First-principles data

Crystal & Space group & System & Functional & Result \\
\hline
wurtzite AlN & P63mc & Re on Al's site, charge +3, spin 1/2, about Cs symmetry & PBEsol on HSE06 geometries & net unpaired spin on all aluminum atoms combined 0.10 electrons; net unpaired spin on all nitrogen atoms combined 0.30 electrons; net unpaired spin on all rhenium atoms combined 0.60 electrons \\
corundum (aluminum oxide) & - & Nb_Al center, charge -1, spin 3/2, about C3 symmetry & DD-PBE0 on HSE06 geometries & net unpaired spin on all aluminum atoms combined 0.10 electrons; net unpaired spin on all niobium atoms combined 2.21 electrons; net unpaired spin on all oxygen atoms combined 0.69 electrons \\